## Al4Se3S (#156)
DFT-LDA results
computed band gap: 1.13 eV

## lead metaniobate (#146), ε_biax = -0.5% in the (0001) plane
DFT (PBEsol) results
computed band gap: 2.69 eV